First-principles data

According to r2SCAN+rVV10, cubic KZnF3 (100) on an orthorhombic Sb2Se3 (100) substrate, fit 2 has a separation work of 0.338 J m⁻², a shortest film–substrate distance of 2.54 Å and an interfacial dipole shift of 0.309 eV.

At the r2SCAN+rVV10 with HSE06 band edges level, GaSe (0001) (P63/mmc)/tetragonal BiOBr (001) shows a valence-band edge of GaSe above that of BiOBr of 2.26 eV and a conduction-band edge of GaSe above that of BiOBr of 1.26 eV.

According to r2SCAN+rVV10 with HSE06 band edges, cubic FeRh (100)/hexagonal AlN (10-10) (remark: this method failed a lab check: a barrier's change between two metals on one substrate) has an n-type barrier height of 3.37 eV and a p-type barrier height of 2.27 eV.

At the r2SCAN+rVV10 with HSE06 band edges level, cubic TiCoSb (110)/cubic Cs2PtCl6 (110) shows a valence-band edge of TiCoSb above that of Cs2PtCl6 of 2.07 eV and a conduction-band edge of TiCoSb above that of Cs2PtCl6 of 0.316 eV.

At the HSE06 + spin-orbit coupling level, InAs0.75P0.25/InAs0.375P0.625 on InP(001) shows a conduction-band edge of InAs0.375P0.625 above that of InAs0.75P0.25 of 0.176 eV, a valence-band edge of InAs0.75P0.25 above that of InAs0.375P0.625 of 0.210 eV, a calculated E_g(InAs0.75P0.25) of 0.570 eV and a calculated E_g(InAs0.375P0.625) of 0.956 eV.

According to r2SCAN, the InAs (100)/In interface has an energy per unit interface area of 0.427 J m⁻².

At the derived from HSE06 and from an estimate of the branch point (r2SCAN) level, TlInTeO6 [P321] shows a shifted branch point energy E_BP above the conduction band edge of 1.110 eV.

According to r2SCAN with HSE06 band edges, Er3Si5 on CdSe(10-10) (remark: this method failed a lab check: a barrier's change between two contacts on one III–V crystal; this method failed a lab check: a barrier's change between two nitrides or other such compounds on Si or Ge; 4f levels left out) has an n-type barrier height of -0.395 eV and a p-type barrier height of 1.81 eV.

At the r2SCAN level, Na4AlSi7ON11 [P1] shows a volume per atom of 10.7 A^3/atom.

At the r2SCAN+rVV10 with HSE06 band edges level, zircon-type TbAsO4 (100)/rhombohedral RbTbS2 (0001) (remark: 4f levels left out) shows a valence-band edge of TbAsO4 above that of RbTbS2 of -5.63 eV and a conduction-band edge of TbAsO4 above that of RbTbS2 of -2.75 eV.

At the r2SCAN+rVV10 with HSE06 band edges level, a bilayer with PbFI on top of MoO3 (remark: unreliable, as it has next to no gap; this method failed a lab check: barrier for holes) shows a valence-band edge of MoO3 above that of PbFI of -2.32 eV.

At the r2SCAN+rVV10 level, bct In (101) on a cubic BAs (110) substrate, fit 3 (remark: this method failed a lab check: work of separation) shows a separation work of 1.09 J m⁻².

According to r2SCAN, TiNbNH [P3m1] has a compression modulus of 217 GPa.

At the r2SCAN+rVV10 level, face-centered cubic Au (111) on a rhombohedral InF3 (01-12) substrate, fit 2 shows a shortest film–substrate distance of 2.44 Å and an interfacial dipole shift of -2.37 eV.

According to r2SCAN+rVV10 with HSE06 band edges, P4/nmm LiOH(001) on R-3m RbLaO2(10-14) has a valence-band edge of LiOH above that of RbLaO2 of -2.65 eV and a conduction-band edge of LiOH above that of RbLaO2 of -1.21 eV.

According to r2SCAN+rVV10 with HSE06 band edges, Fm-3m Rb2Se(111) on Fm-3m K2Te(111) has a valence-band edge of Rb2Se above that of K2Te of -0.287 eV and a conduction-band edge of Rb2Se above that of K2Te of -0.437 eV.